Crystal	Symmetry	System	Theory	Remark	Formation energy [eV]
AuAg3	C2/m	neutral Au vacancy, 36-atom cell, Ag-rich	MACE-MPA-0 (machine-learned potential)	-	0.73
In2GaPAs2	P3m1, No. 156	Ga_In^{0} defect (site 1 of 4), 48-atom cell, from the pure elements	DFT-LDA	doubtful: it includes the strain energy of another functional's geometry	-0.15
Ti6Ga2N	P4/mmm	neutral N vacancy, 36-atom cell, from the pure elements	rev-vdW-DF2	doubtful: it includes the strain energy of another functional's geometry	4.19
AgGaSe2O8	C2/m, No. 12	Ag_Ga^{0} defect, 48-atom cell, from the pure elements	r2SCAN+D3(BJ)-ATM	-	5.73
Ta2W3S9Se	R3m	neutral W vacancy (site 1 of 3), 45-atom cell, from the pure elements	r2SCAN+rVV10+SOC	doubtful: it includes the strain energy of another functional's geometry	5.28
Pd2CuSn	P4/mmm	neutral Sn-on-Cu antisite, 32-atom cell, from the pure elements	PET-OMat-S (machine-learned potential)	-	0.86
WSTe	-	neutral W-on-Te antisite in a sheet, 48-atom cell, from the pure elements	HSE06 hybrid DFT	-	5.15
SnGa2O4	Ama2, No. 40	He_i^{0} defect, 42-atom cell, from the pure elements	DFT (PBEsol)	-	0.30
SrTcO3	Imma, No. 74	V_O^{0} defect (4-fold site), 30-atom cell, from the pure elements	MACE-MPA-0 (machine-learned potential)	-	4.55
Ga4Te2SeS	-	neutral Ga vacancy (site 7 of 8) in a sheet, 32-atom cell, from the pure elements	DFT (PBEsol)	-	2.59
Ag3Cu	P4/nmm, No. 129	V_Cu^{0} defect, 32-atom cell, Cu-rich	DFT (PBEsol)	-	0.81
MgZn6Te7	R3m, No. 160	V_Zn^{0} defect (site 2 of 6), 42-atom cell, from the pure elements	MACE-MPA-0 (machine-learned potential)	-	1.99
Rh14CuAl	P4/mmm, No. 123	Cu_Rh^{0} defect (site 2 of 5), 32-atom cell, from the pure elements	N12	doubtful: it includes the strain energy of another functional's geometry	0.49
CrGaAl2	I4/mmm, No. 139	Cr_Ga^{0} defect, 32-atom cell, from the pure elements	r2SCAN meta-GGA	-	0.43
KLaIn2Cl6	R3, No. 146	H_i^{0} defect, 30-atom cell, from the pure elements	DFT (PBEsol)	-	1.46
MnNiSe2O8	P-3m1, No. 164	V_Se^{0} defect, 36-atom cell, from the pure elements	r2SCAN+rVV10	not the ground state; doubtful	7.77
SrMg6In6	C2/m, No. 12	V_Mg^{0} defect (site 3 of 3), 26-atom cell, from the pure elements	DFT (PBEsol)	doubtful	0.67
Hf4SSe3Te4	Pm, No. 6	S_Te^{0} defect (site 4 of 4), 24-atom cell, from the pure elements	HSE06+D3(BJ)	doubtful: it includes the strain energy of another functional's geometry	-1.09
Ba2In5Ga3	P-4m2, No. 115	V_Ga^{0} defect (4-fold site), 30-atom cell, from the pure elements	PET-OMAD-S (machine-learned potential)	-	0.63
Ba2Au3Sn4Ge	P-4m2, No. 115	V_Ba^{0} defect, 30-atom cell, from the pure elements	HSE06 hybrid DFT	doubtful: it includes the strain energy of another functional's geometry	3.60
NbCoAl	Amm2, No. 38	V_Nb^{0} defect (next to 5 Al, 7 Co and 4 Nb), 36-atom cell, from the pure elements	r2SCAN meta-GGA	-	2.98
Ti5C3P2	R-3m, No. 166	H_i^{0} defect, 40-atom cell, from the pure elements	PET-OMat-S (machine-learned potential)	-	0.78
WMo2S6	Cm, No. 8	V_S^{0} defect (site 2 of 4), 36-atom cell, from the pure elements	N12	doubtful: it includes the strain energy of another functional's geometry	2.95
ScIrBi	F-43m	neutral Sc-on-Ir antisite, 24-atom cell, from the pure elements	HSE06 hybrid DFT	doubtful: it includes the strain energy of another functional's geometry	2.19
Hg4SSe2Te	I-42m	neutral Se vacancy, 32-atom cell, from the pure elements	HSE06 hybrid DFT	doubtful: it includes the strain energy of another functional's geometry	1.60
La2Pd2In	P4/mbm, No. 127	Pd_In^{0} defect, 30-atom cell, from the pure elements	vdW-DF	doubtful: it includes the strain energy of another functional's geometry	-0.22
TaMo15	Pm-3m, No. 221	V_Mo^{0} defect (site 2 of 4), 32-atom cell, Ta-rich	r2SCAN meta-GGA	-	3.30
Sr2ScNbO6	C2/m	neutral Sr vacancy, 30-atom cell, from the pure elements	r2SCAN meta-GGA	-	9.69
Y6In5Ga	C2/m, No. 12	Y_In^{0} defect (site 2 of 3), 36-atom cell, from the pure elements	r2SCAN meta-GGA	-	0.97
Y4SnC2Bi	P-6m2	neutral C vacancy, 32-atom cell, from the pure elements	r2SCAN meta-GGA	-	1.82
Mg14YMn	P-6m2, No. 187	Mn_Mg^{0} defect (next to 12 Mg), 32-atom cell, from the pure elements	DFT (PBEsol)	-	1.18
In2B2As3Sb	Cm, No. 8	V_In^{0} defect (next to 2 As and 2 Sb), 48-atom cell, from the pure elements	DFT (PBEsol)	-	-1.15